r2SCAN gives Zr<sub>2</sub>Ni<sub>4</sub>GaSb (space group P-3m1) (-2% strain applied along the [1-100] axis) an average strain perpendicular to the loading direction of 0.679 %.
r2SCAN gives Ni4In (space group Imma) a D(E) averaged from about 0.2 eV below to about 0.2 eV above E<sub>F</sub> of 0.766 states/eV per atom, a spin polarization near the Fermi level of -43.14 % and a highest spin magnetic moment among all atomic sites of 0.518 μB.